crystal  symmetry  theory  result
SnHfMoS$_{6}$  P3m1, No. 156  HSE06 hybrid DFT  computed band-gap energy 0.00 eV
Ta$_{2}$CrOs  P4/mmm, No. 123  HISS  atomic volume 15.1 Å^3/atom